Simulation summary

* LaPtPdIn in P-6m2, (11-20) face, 4.6 Å film: optB88-vdW density of states within about 0.2 eV of the Fermi energy 0.487 states/eV per atom
* CaMnRhP2 in I-4m2, (100) surface, 5.9 Å film: r2SCAN density of states within about 0.2 eV of the Fermi energy 0.513 states/eV per atom, spin polarisation near the Fermi level 4.41 %, highest spin magnetic moment among all atomic sites 3.382 μB
* Sc3Ni2Ga in P4/mmm, (110) surface, 11.2 Å film: r²SCAN+rVV10 density of states within about 0.2 eV of the Fermi energy 0.713 states/eV per atom
* Ti4Ru5Sn in P4/mmm: vdW-DF-cx density of states within about 0.2 eV of the Fermi energy 0.212 states/eV per atom
* Pd3Ge in Pnma, (010) face, 7.8 Å film: PBEsol density of states within about 0.2 eV of the Fermi energy 0.534 states/eV per atom
* Sc4HfCu5 in P4/mmm, (101) face, 9.4 Å film: HSE06 density of states within about 0.2 eV of the Fermi energy 0.558 states/eV per atom
* ordered Ba0.5Ca0.5Au in Fm-3m, (110) face, 5.3 Å film: LDA (remark: doubtful) density of states within about 0.2 eV of the Fermi energy 0.602 states/eV per atom
* MgLaCu2Ga2 in P-3m1, (10-10) surface, 11.0 Å film: PBEsol density of states within about 0.2 eV of the Fermi energy 0.660 states/eV per atom